DFT results

We ran TASK on AgAl2CuTe4 (No. 82) and found that its calculated direct–fundamental bandgap difference (TASK) is 0.00 eV.

When CuPt-ordered AlAs2Ga is calculated with TASK, the calculated direct–fundamental bandgap difference (TASK) is 0.00 eV.